When C16H15N3O2 in Cc is calculated with r2SCAN+rVV10, the hole mass (at 11° from c) is 12 m_e, the hole mass (at 11° from the normal to the bc plane) is 24 m_e and the hole mass (along b) is 34 m_e.
When Ni2AuAl2 in P4/mbm is calculated with r²SCAN, the bulk modulus is 167 GPa.
When CaRuB in P-6m2 is calculated with r²SCAN, the mean Bader charge (Ca) is 1.36 e, the mean Bader charge (Ru) is -0.92 e and the mean Bader charge (B) is -0.43 e.
When NpB2 in P6/mmm is calculated with r²SCAN, the states at Fermi level with spin-orbit coupling is 0.62 per eV per atom.
When Mg2Pd2Au3 in C2/m is calculated with r²SCAN, the interband ε2 (3 eV) is 8.0 and the interband ε2 (5 eV) is 4.8.
We ran r²SCAN on Nb4SnGeC2 in P-6m2 and found that its elastic constant (C11) is 269 GPa, its elastic constant (C12) is 111 GPa, its elastic constant (C13) is 160 GPa, its elastic constant (C33) is 270 GPa and its elastic constant (C44) is 128 GPa.
When SrMg4Au2 in P42/mnm is calculated with r²SCAN, the quadrupole coupling size (Mg) is 5.19 MHz and the highest NQR line (Mg) is 1.45 MHz.
We ran r²SCAN on La4RhPd3 in Pmm2 and found that its electrons per atom (filled shells, Pd 4d) is 9.2 and its band centre from the Fermi level (filled shells, Pd 4d) is -3.40 eV.